Calculated properties

[DFT (PBE)] LiBaBi [P-62m], (10-10) surface, 14.5 Å film: theoretical minimum direct energy gap = 0.486 eV
[DFT (PBE)] Pb₆S₃SeTe₂(110) [P2/m], slab thickness = 3.8 Å: theoretical minimum direct energy gap = 0.402 eV